Computed values

When MoFe$_{2}$Pt$_{3}$ [#123] is calculated with EAM (force field), the B$_{0}$ is 202 GPa.
When FeCo$_{5}$Pt$_{6}$ [#123] is calculated with PBEsol, the B$_{0}$ is 250 GPa.
We ran PET-MAD-S 1.6 (machine-learned potential) on Ba$_{2}$Cu$_{2}$HfS$_{5}$ [#12] and found that its B$_{0}$ is 58 GPa.
When Na3GaI4 [I4/mmm] is calculated with MACE-MPA-0 (machine-learned potential), the B$_{0}$ is 16 GPa.
When BeHg$_{4}$Te$_{5}$ [#82] is calculated with SevenNet-l3i5 (machine-learned potential), the B$_{0}$ is 38 GPa.
We ran PBEsol on RuAsSe [#4] and found that its B$_{0}$ is 154 GPa.
We ran BEEF-vdW on B$_{2}$NP [#115] and found that its B$_{0}$ is 223 GPa.
We ran PBEsol on In$_{4}$AsSb$_{3}$ [#121] and found that its B$_{0}$ is 46 GPa.
When HfZrTiSiO8 [I-4] is calculated with PBEsol, the B$_{0}$ is 233 GPa.
We ran MACE-MPA-0 (machine-learned potential) on NbIr$_{3}$ [#194] and found that its B$_{0}$ is 358 GPa.
We ran PBEsol on BaIrIn$_{2}$ [#160] and found that its B$_{0}$ is 57 GPa.
When Y$_{3}$SnTe$_{2}$ [#71] is calculated with PBEsol, the B$_{0}$ is 63 GPa.